Simulation summary

Compound & Space group & Functional & Result \\
\hline
C32H26CrN6S8 & #2 & r2SCAN+rVV10 & magnetization M 0.03 μ_B/atom \\
La2MgRh2 & #71 & r2SCAN & avg. Bader charge (La) 1.25 e; avg. Bader charge (Mg) 1.31 e; avg. Bader charge (Rh) -1.91 e \\